Computed values

hexagonal SrPd2Al3 [No. 191] by HSE06 hybrid DFT -> heat of formation -0.78 eV atom⁻¹
LaCoGe3 [I4mm] by PET-OMat-S (machine-learned potential) -> heat of formation -0.62 eV atom⁻¹
hexagonal ScPdGa [No. 187] by DFT (PBEsol) -> heat of formation -0.84 eV atom⁻¹
orthorhombic YZrAg2 [No. 38] by DFT (PBEsol) -> heat of formation -0.12 eV atom⁻¹
orthorhombic BaMgTe2 [No. 63] by SevenNet-l3i5 (machine-learned potential) -> heat of formation -1.28 eV atom⁻¹
CsRbGeBr2Cl2 [I4mm] by DFT-LDA -> heat of formation -1.60 eV atom⁻¹
tetragonal TiTaWAg [No. 99] by AM05 -> heat of formation 0.08 eV atom⁻¹
tetragonal ordered K1.5Na0.5Se [No. 115] by DFT (PBEsol) -> heat of formation -1.04 eV atom⁻¹
trigonal AuAl3P4 [No. 156] by HSE06 hybrid DFT -> heat of formation -0.39 eV atom⁻¹
tetragonal Ca3STe2 [No. 139] by SCAN (remark: doubtful: it includes the strain energy of another functional's geometry) -> heat of formation -1.99 eV atom⁻¹
tetragonal AuCoPd2As2 [No. 115] by HSE06 hybrid DFT (remark: doubtful) -> heat of formation -0.15 eV atom⁻¹
orthorhombic Ba2SrS3 [No. 71] by WC (remark: doubtful: it includes the strain energy of another functional's geometry) -> heat of formation -2.15 eV atom⁻¹